Formula  Symmetry  Method  Mean ε2 of the transitions between bands from 800 to 2500 nm  Mean absorption of a small sphere in water from 700 to 1350 nm [μm² per μm³]  Mean absorption of a small sphere in water from 400 to 700 nm [μm² per μm³]
Nb-Mo-Al compound NbMo₂Al  #131  DFT (r2SCAN)  59.6  3.5  9.2
rocksalt tantalum monocarbide  -  r2SCAN+rVV10  12.0  3.3  29.7
lanthanum yttrium oxide (La₂YO₄)  #227  DFT (r2SCAN)  4.4  10.2  10.3
Ca-Mg-Ru compound Ca₄MgRu  #216  DFT (r2SCAN)  43.6  5.2  32.6
Ir-Pd-Pt compound IrPdPt  #129  r2SCAN+rVV10  78.9  1.7  9.4
nickel aluminum germanide (Ni₂Al₃Ge)  #224  DFT (r2SCAN)  28.8  4.5  22.1
TiW4  R-3m  DFT (r2SCAN)  51.3  3.7  11.3
Zr₂CN  #166  DFT (r2SCAN)  2.3  12.5  22.8
indium tin antimonide (InSn₄Sb₇)  #11  r2SCAN+rVV10  120.1  1.3  5.9
La-Ni-In compound La₂Ni₂In  #127  DFT (r2SCAN)  41.4  5.3  17.2
YSc6Se8  P63mc  DFT (r2SCAN)  20.0  16.9  16.1
manganese ditelluride (MnTe₂)  #164  DFT (r2SCAN)  16.3  8.1  21.5